DFT results

r²SCAN+rVV10 run on HfCl4(ads) on β-Si3N4(0001), surface termination 6.0 NH2/nm² + 6.0 NH/nm², associative (non-dissociative) adsorption at 0.67 nm⁻² (remark: not checked against measurements) finished: adsorption energy (negative if bound) = -1.35 eV
rev-vdW-DF2 run on HfCp(NMe2)3 adsorbed on TiN(111), with a full layer of NH in the places of the next N, associative (non-dissociative) adsorption at 0.68 nm⁻² (remark: not checked against measurements; an idealized termination) finished: adsorption energy (negative if bound) = -0.72 eV
rev-vdW-DF2//r²SCAN+rVV10 run on SiMe3F adsorbed on α-cristobalite SiO2(101) with 4.9 single silanols per nm², associative (non-dissociative) adsorption at 0.61 nm⁻² (remark: the same calculation in r2SCAN+rVV10 missed its lab check) finished: adsorption energy (negative if bound) = -0.51 eV
RPBE//rev-vdW-DF2 run on C2H4 adsorbed on CH-precovered Ru(0001) with 9.8 CH per nm², 1.02 nm² surface supercell (remark: the same calculation in rev-vdW-DF2 missed its lab check on clean surfaces) finished: adsorption energy (negative if bound) = 0.01 eV, change in adsorption energy from the clean surface (positive if weaker) = 0.54 eV
RPBE-D3//r²SCAN+rVV10 run on acetylacetone (enol) adsorbed on amorphous Al2O3 with 7.2 F per nm², coverage 0.90 per nm², intact (remark: not checked against measurements; one small patch, and a learned potential made the glass; the surface is metastable, as it has a lower form) finished: adsorption energy (negative if bound) = -1.68 eV
r²SCAN+rVV10 run on CH3F adsorbed on Si(100)-(2×1), with one H on each dimer atom, coverage 0.85 per nm², intact (remark: not checked against measurements) finished: adsorption energy (negative if bound) = -0.24 eV
rev-vdW-DF2//r²SCAN+rVV10 run on Si2Cl6 adsorbed on OH-terminated amorphous HfO2 (6.7 OH nm⁻²), associative (non-dissociative) adsorption at 0.84 nm⁻² (remark: not checked against measurements; one small patch, and a learned potential made the glass; at best metastable, as a reacted form is lower in r2SCAN+rVV10) finished: adsorption energy (negative if bound) = -1.42 eV
optB88-vdW//rev-vdW-DF2 run on AlCl2F/γ-TiAl(110) (Al-terminated) (remark: the same calculation in rev-vdW-DF2 missed its lab check) finished: adsorption energy (negative if bound) = -2.12 eV, formation energy (against Al(s), HCl(g), HF(g) and H2(g)) = -5.67 eV
RPBE-D3//r²SCAN+rVV10 run on AsH3 on AlN(0001) with the top Al atoms 75% NH2- and 25% NH3-covered, associative (non-dissociative) adsorption at 1.00 nm⁻² (remark: not checked against measurements; the slab has an unscreened polarization field) finished: adsorption energy (negative if bound) = -0.24 eV
r²SCAN+rVV10//rev-vdW-DF2 run on NH3(ads) on Mo(111) (remark: the same calculation in rev-vdW-DF2 missed its lab check) finished: adsorption energy (negative if bound) = -1.20 eV
rev-vdW-DF2 run on SiCl4 surface species on C54-TiSi2(131) with Si and Ti in the outermost layer (axis lengths a < b < c) (remark: this method missed its lab check) finished: adsorption energy (negative if bound) = -0.80 eV, formation energy (against HCl(g), SiH4(g) and H2(g)) = -3.96 eV
RPBE//rev-vdW-DF2 run on HI(ads) on PtSi(011) (b < a < c setting) with outermost Si layer (remark: the same calculation in rev-vdW-DF2 missed its lab check; some starts fell apart, so it may be short-lived) finished: adsorption energy (negative if bound) = 0.12 eV
vdW-DF2 run on S atom adsorbed on the clean Cu(111) surface, 1.14 adsorbates per nm² (remark: the same calculation in r2SCAN+rVV10 missed its lab check) finished: adsorption energy (negative if bound) = -3.79 eV
rev-vdW-DF2//r²SCAN+rVV10 run on EtOH adsorbed on a free monolayer of h-BN, associative (non-dissociative) adsorption at 0.74 nm⁻² (remark: not checked against measurements) finished: adsorption energy (negative if bound) = -0.26 eV
RPBE-D3//r²SCAN+rVV10 run on CF4 adsorbed on OH-terminated amorphous InGaZnO4 (6.9 OH nm⁻²), associative (non-dissociative) adsorption at 0.86 nm⁻² (remark: not checked against measurements; one small patch, and a learned potential made the glass; the surface is metastable, as it has a lower form) finished: adsorption energy (negative if bound) = -0.18 eV
RPBE-D3//r²SCAN+rVV10 run on dicobalt hexacarbonyl tert-butylacetylene adsorbed on bare anatase TiO2(101), associative (non-dissociative) adsorption at 0.52 nm⁻² (remark: not checked against measurements) finished: adsorption energy (negative if bound) = -0.96 eV
r²SCAN+rVV10 run on (benzene)(1,3-cyclohexadiene)ruthenium adsorbed on bare W(110), coverage 0.88 per nm², intact (remark: this method missed its lab check; partly dissociated, with a bond stretched by over 18%) finished: adsorption energy (negative if bound) = -3.72 eV
RPBE//rev-vdW-DF2 run on surface-bound CH3CH2CH2CH3 on (10-11)-oriented hexagonal MoSi2 with silicon termination (remark: the same calculation in rev-vdW-DF2 missed its lab check) finished: adsorption energy (negative if bound) = 0.20 eV, formation energy (against CH4(g) and H2(g)) = 2.58 eV